DFT results

Within HSE06, SrV4S7 (P2_1/c, #14) is found to have a calculated smallest direct gap of 0.99 eV.
Within HSE06, HgCdTe2 (P3m1, #156) is found to have a calculated smallest direct gap of 0.61 eV, a calculated fundamental gap including spin–orbit effects of 0.32 eV and a calculated smallest same-k valence-to-conduction gap with SOC of 0.32 eV.